Simulation summary

trigonal AgSnGaF$_6$ in #143 ((0001) biaxial strain, ε$_∥$ = +3%, ε$_⊥$ = 0) was studied in RS-DDH, where its calculated smallest direct gap equals 6.607 eV. orthorhombic zirconium disulphide in #61 was studied in GLLB-SC, where its calculated smallest direct gap equals 2.154 eV. monoclinic Mg$_2$VN$_3$ in #15 was studied in r2SCAN, where its calculated smallest direct gap equals 1.057 eV. Within r2SCAN, orthorhombic HgBe$_3$S$_2$Se$_2$ in #25 ((001) biaxial strain, ε = +1.6%) is found to have a calculated smallest direct gap of 1.930 eV.